DFT results

DFT-PBE gives fluorite-type AuGa2 (remark: without LO-TO splitting) a highest zone-center phonon of 134 cm-1.

DFT-PBEsol gives titanium carbide (TiC2) in No. 191 (remark: without LO-TO splitting) a highest zone-center phonon of 1149 cm-1.